Computed values

RhAgGeS4 (Imma, No. 74) by DFT-PBEsol => polycrystalline transverse sound velocity 2.732 km/s, Debye characteristic temperature from elastic data 345.6 K
PbIn2Br2I2 (C2/m, No. 12) by DFT-r2SCAN => polycrystalline transverse sound velocity 1.034 km/s, Debye characteristic temperature from elastic data 101.8 K
HgCu2Br2ClI (P1, No. 1) by PET-OMAD-S (machine-learned potential) => polycrystalline transverse sound velocity 1.181 km/s, Debye characteristic temperature from elastic data 130.7 K
Ni4RhCoLu6 (I4/mmm, No. 139) by MACE-MPA-0 (machine-learned potential) => polycrystalline transverse sound velocity 1.977 km/s, Debye characteristic temperature from elastic data 250.5 K
MnLa2O4 (I4/mmm, No. 139) by DFT-PBEsol (remark: not the ground state) => polycrystalline transverse sound velocity 2.978 km/s, Debye characteristic temperature from elastic data 408.7 K
AgCuGe2N2O2 (Pm, No. 6) by MACE-MPA-0 (machine-learned potential) => polycrystalline transverse sound velocity 2.551 km/s, Debye characteristic temperature from elastic data 343.9 K
In3AlP2Sb2 (Pmm2) by SOGGA => polycrystalline transverse sound velocity 2.291 km/s, Debye characteristic temperature from elastic data 251.0 K
AgPdSrBa (Amm2, No. 38) by DFT-HSE06 => polycrystalline transverse sound velocity 1.581 km/s, Debye characteristic temperature from elastic data 164.9 K
PbSnSi2O8 (P2/m, No. 10) by DFT-PBEsol => polycrystalline transverse sound velocity 3.929 km/s, Debye characteristic temperature from elastic data 599.2 K
Pd3Pt (Cmmm, No. 65) by DFT-PBEsol => polycrystalline transverse sound velocity 2.063 km/s, Debye characteristic temperature from elastic data 283.4 K
RhNaKRbH6 (P3m1, No. 156) by BLYP => polycrystalline transverse sound velocity 1.845 km/s, Debye characteristic temperature from elastic data 229.6 K
Au4Pd6LaSr (Immm, No. 71) by DFT-PBEsol => polycrystalline transverse sound velocity 2.127 km/s, Debye characteristic temperature from elastic data 265.7 K